Computed values

At the r2SCAN+D3(BJ) level, IBrCl2 (space group P-1) (at 2 GPa) (remark: without LO-TO splitting) shows a highest Γ-point phonon frequency of 313 1/cm.

According to MACE-MPA-0 (machine-learned potential), monoclinic RbCdClBr2 (space group P21/m, No. 11) has a heat of formation of -1.44 eV per atom.

At the PBEsol level, orthorhombic BeHF (space group I212121, No. 24) (under biaxial strain of -2% in the (100) plane) (remark: without LO-TO splitting) shows a highest Γ-point phonon frequency of 2010 1/cm.

According to HSE06, MgLa2GeO6 (space group R-3) (remark: doubtful: it includes the strain energy of another functional's geometry) has a heat of formation of -2.95 eV per atom.

According to HSE06, tetragonal RbScO2 (space group I-42d, No. 122) has a computed bandgap of 4.99 eV.

At the HSE06 level, half-Heusler ZrNiGe (space group F-43m, No. 216) (under biaxial strain of +1.5% in the (001) plane) shows a volume of 17.0 Å^3/atom.

According to TM, PdPtH6 (space group R-3) (+1.6% biaxial strain in the (10-10) plane) has a volume of 7.9 Å^3/atom.

According to RPA@r2SCAN, tetragonal CaNi2As2 (space group I4/mmm, No. 139) has a heat of formation of -0.65 eV per atom.

According to PET-OMat-S (machine-learned potential), tetragonal NbFePt2 (space group P4/mmm, No. 123) has a Hill shear modulus of 110.1 GPa, a modulus of elasticity (Hill average) of 268.2 GPa, an elastic stiffness coefficient c11 of 240.7 GPa, an elastic stiffness coefficient c12 of 113.8 GPa, an elastic stiffness coefficient c13 of 104.3 GPa and an elastic stiffness coefficient c33 of 306.5 GPa.

At the SCAN+rVV10 level, trigonal BaSi2 (space group P-3m1, No. 164) (under biaxial strain of -1.5% in the (11-20) plane) shows a N(E) within ~0.2 eV of E_F of 0.295 states/eV per atom.

According to HSE06, monoclinic ordered BeHgSe0.5S1.5 (space group Pm, No. 6) has a computed bandgap of 1.99 eV.

According to PBEsol, tetragonal Rb2HfBr6 (space group I4/m, No. 87) has a ⟨ε_∞⟩ of 3.509, a n_avg (long-wavelength limit, mean over directions) of 1.873 and a birefringence (n_e − n_o) of -0.002.

According to PET-OMat-S (machine-learned potential), tetragonal LiSbTe2 (space group P4mm, No. 99) (remark: without LO-TO splitting) has a highest Γ-point phonon frequency of 177 1/cm.

At the PBEsol level, hexagonal CdCu6In (space group P-6m2, No. 187) shows a bulk modulus K of 132 GPa.

According to MACE-MPA-0 (machine-learned potential), tetragonal V2PtGa (space group P4/mmm, No. 123) has a lowest optical phonon frequency at Γ (imaginary shown as negative) of 91.06 1/cm.

According to r2SCAN, rhombohedral ordered Na0.5Li0.5AlO2 (space group R-3m, No. 166) ((2,2) superlattice) has a crystal density of 3.546 g/cm^3, a nearest-neighbor distance averaged over all atoms of 1.993 Å, an a of 2.829 Å, a cell parameter along the c axis of 59.94 Å, a mean interatomic distance between lithium and its 6 nearest neighbouring atoms of 2.113 Å and a mean interatomic distance between sodium and its 6 nearest neighbouring atoms of 2.314 Å.

According to LDA, cubic YZn4Ag (space group F-43m, No. 216) has a N(E) within ~0.2 eV of E_F of 0.551 states/eV per atom.

At the PBEsol level, tetragonal ordered Mg0.2Hg0.4Zn0.4Se (space group I-4m2, No. 119) shows a lowest optical phonon frequency at Γ (imaginary shown as negative) of 22.97 1/cm, a mean phonon thermal conductivity κ_ph at a temperature of 300 K of 1.667 W m⁻¹ K⁻¹, a κ_L (⊥ c, 300 K) of 2.003 W m⁻¹ K⁻¹ and a lattice thermal conductivity (κ_xx + κ_yy + κ_zz)/3 at 300 K with one isotope per element of 1.692 W m⁻¹ K⁻¹.

According to HSE06, Cs2Cu2Cl2IBr (space group Amm2) (+4.5% uniaxial strain along [001]) has a volume of 33.7 Å^3/atom.

According to r2SCAN, rhombohedral In5NP2As2 (space group R3m, No. 160) (under biaxial strain of -0.8% in the (0001) plane) (remark: without LO-TO splitting) has a highest Γ-point phonon frequency of 510 1/cm.

According to vdW-DF-C09, rhombohedral ordered PbGe0.5Sn0.5 (space group R-3m, No. 166) has a volume of 35.7 Å^3/atom.

According to PET-OMAD-S (machine-learned potential), La2Ga3C (space group Imm2) has a lowest optical phonon frequency at Γ (imaginary shown as negative) of 43.65 1/cm.

According to r2SCAN+rVV10, monoclinic HfMo2O8 (space group C2/c, No. 15) (under biaxial strain of -2% in the (001) plane) has a total energy per atom referenced to zero strain of 7.484 meV atom⁻¹ and a half-trace of the in-plane stress tensor (compression negative) of -4.877 GPa.

According to r2SCAN, SrPd2In5 (space group Immm) has a bulk modulus K of 66 GPa.

According to HSE06, tetragonal RuAl7 (space group P4/mmm, No. 123) has a heat of formation of -0.22 eV per atom.

At the r2SCAN level, cubic ordered Zr3In0.5Ga0.5 (space group Pm-3, No. 200) shows a room-temperature resistivity of 59.0 micro-ohm cm.

At the r2SCAN level, tetragonal ZrHfAg (space group P4/nmm, No. 129) shows a room-temperature resistivity of 56.6 micro-ohm cm.

According to r2SCAN, rhombohedral Al7AsSb6 (space group R3m, No. 160) has a heat of formation of -0.30 eV per atom.

According to vdW-DF2, monoclinic ordered K0.25Na0.25Li0.5BeP (space group C2/m, No. 12) has a harmonic average of the effective mass of holes over crystal directions of 0.476 m0 and a mixing enthalpy with respect to P-3m1 NaLiBe2P2 and P-3m1 KLiBe2P2 of 11.42 meV atom⁻¹.

At the LDA level, tetragonal Zr4Ru (space group I4/m, No. 87) shows a N(E) within ~0.2 eV of E_F of 1.148 states/eV per atom.

According to PBEsol, Ti2Ag2C (space group R-3m) has a lowest optical phonon frequency at Γ (imaginary shown as negative) of 69.03 1/cm, a phonon-limited basal-plane resistivity at 300 K of 34.69 micro-ohm cm, a phonon-limited electrical resistivity ρ_c at 300 K of 30.49 micro-ohm cm, a λ of 0.177 and a 300 K electron mean free path of 7.630 nm.

At the HSE03 level, cubic WCu3 (space group Pm-3m, No. 221) shows a magnetization M of 0.51 μ_B/atom.